## amorphous In-Zn-O with In:Zn = 2:1, O atom (bonded to 3 In; 3.34 Å from the defect) at an O vacancy with one H 3.3 Å away (charge -1; as H on metal; the missing O was bonded to 3 In and 1 Zn; the metals nearest to the vacant site are In at 1.8 Å, In at 1.9 Å, In at 2.0 Å, In at 3.4 Å and In at 3.5 Å)
LAK on r2SCAN geometries results
remark: such values missed their lab check; a learned potential made the glass; metals trap two of the electrons, and in HSE06 such forms are almost never as stable as charge +1
¹⁷O C_Q: 3.12 MHz

## bare TiN(100), C atom (in CO; bonded to O, and to Ti of the surface) of the adsorbed product of the step CCTBA → CO* + C11H10Co2O5* (CCTBA dissociates at its Co-C bond), coverage 0.86 per nm²
r2SCAN ΔSCF on r2SCAN+rVV10 geometries results
remark: its lab check passed, but had no case like this; the product may have lower forms
BE(C 1s) relative to the Fermi edge with single-line experimental calibration: 285.92 eV

## reaction HCOOH* → HCO* + OH* on Ru(0001) precovered with 1.3 dmbd per nm², 1.59 nm² cell, dmbd: 2,3-dimethylbutadiene
r2SCAN+rVV10//rev-vdW-DF2 results
remark: the same calculation in rev-vdW-DF2 missed its lab check on clean surfaces' barriers; any barrier to entering the layer is left out
saddle-point energy with respect to the gaseous reactant: -0.85 eV

## the aqueous oxidation of the Si-H bond of SiH(SiH3)2-H (a cluster model of silicon) by HO2⁻, 6 further explicit waters, etchant at 1 mol/L, multistep oxidation
PBE0-D3(BJ)/SMD//B3LYP-D4 results
remark: this method missed its lab check; the change with temperature is unreliable
log10 of the Eyring rate constant per bond (s⁻¹) at 80 °C and 1 M etchant: 0.2

## gas-phase dissociative electron attachment e⁻ + NbCl4(NEtMe) → NbCl4 + NEtMe⁻
ωB97M-V//ωB97X-D3(BJ) results
remark: not checked against measurements
thermochemical reaction threshold ΔE(0 K): 1.80 eV

## bare W(110) slab, O atom (in ClOW; bonded to W, and to W of the surface) of reacted WOCl4 (split into ClOW (on W) and 3 × Cl (on W)), coverage = 0.88/nm2
PBEsol ΔSCF on r2SCAN+rVV10 geometries results
remark: its lab check passed, but had no case like this; other products may be lower
BE(O 1s) relative to the Fermi edge with single-line experimental calibration: 530.28 eV

## amorphous indium gallium zinc oxide with an atomic ratio of In:Ga:Zn = 3:1:1, O atom (neighbours In at 2.09 Å (which has 6 O), In at 2.10 Å (5 O), In at 2.29 Å (6 O), In at 2.29 Å (5 O)), quenched sample no. 8, free of defects, convolved with a 1 eV broadening function, energies calibrated on the observed peak of ZnO
r2SCAN with half a core hole results
remark: not checked against measurements; a learned potential made the glass
X-ray absorption cross-section σ at O K-edge peak 1 of 3: 1.25 Mb
σ$_{abs}$ at O K-edge peak 2 of 3: 0.86 Mb
absolute height of the 3rd of 3 oxygen K-edge absorption peaks: 0.93 Mb

## reaction of the F⁻ anion with Ge(OH)$_3$–OGe(OH)$_3$ (model compound for GeO$_2$) that cleaves the Ge–O linkage in water, associative pathway, 6 additional explicit waters, etchant concentration 1 mol/L
ωB97M-V/C-PCM//B3LYP-D4 results
remark: this method missed its lab check
relative Gibbs energy of the pre-reactive complex (25 °C, separated reactants as zero): -10.9 kJ/mol
ΔG of TS1 for Ge-F bond formation at 25 °C with respect to the separate reactants: 2.2 kJ/mol
ΔG of the adduct intermediate with respect to the separate reactants at 25 °C: -30.9 kJ/mol
ΔG(isolated reactants → transition state 2) for cleavage of the Ge–O bond at 25 °C: 24.8 kJ/mol
relative Gibbs energy of the post-reaction complex (25 °C, separated reactants as zero): -8.3 kJ/mol

## non-crystalline GeSe, reaction Ge-Se + H2O → Ge-OH + H-Se of one molecule with one Ge-Se bond, one bond chosen for product stability, 2.4 Å long, coordination 4 Se at the attacked Ge and 2 Ge at the leaving Se, angle at that Se 94°
PBE0-D3(BJ) on r2SCAN+rVV10 geometries results
remark: a learned potential made the glass; a higher saddle may lie on the way
computed Γ-point band gap of the cell at the transition state: 1.98 eV

## diamond cubic Si (space group Fd-3m), Bi on Si's site next to Pt on Si's site, charge 0, spin 1/2, about Cs symmetry, nucleus: Si with 4 Si at 2.35 to 2.36 Å, 5.6 Å from the atom with the most spin
DFT-HSE06 results
remark: the ground state is unsure; the isotropic part lacks core polarization
²⁹Si HFC A$_{xx}$ (principal value of smallest magnitude): -25.4 MHz
²⁹Si principal hyperfine coupling constant (intermediate in magnitude): -26.1 MHz
²⁹Si HF tensor principal value A$_{ii}$ (largest in magnitude): -37.9 MHz

## amorphous HfO$_2$ bearing 6.7 fluorine atoms per square nanometer, surface Hf atom (bonded to 6 O, and to O of the adsorbate; 4.0 Å below the adsorbate-free surface's top heavy atom) beside intact adsorbed acetylacetone (enol), coverage = 0.84/nm2
HSE06 ΔSCF on r2SCAN+rVV10 geometries results
remark: its lab check passed, but had no case like this; one small patch, and a learned potential made the glass; the surface is metastable, as it has a lower form; its calibration, in a metal, may not carry over; less sure for a transition metal in a compound
Hf 4f7/2 binding energy (referenced to the vacuum level of the adsorbate-free surface, calibrated to one measured line): 21.92 eV

## hydrolysis of the Si–O bond in the SiO$_2$ cluster model Si(OH)$_3$-OSi(OSiH$_3$)$_3$ by H2O in aqueous solution, associative mechanism, in pure water, 3 extra water molecules treated explicitly
r2SCAN-D4/SMD//B3LYP-D4 results
remark: this method missed its lab check
largest free energy barrier at 25 °C measured from the reactants or any preceding minimum: 71.6 kJ/mol
decadic logarithm of the Eyring–Polanyi rate per bond in s⁻¹ at 25 °C in neat water: 0.3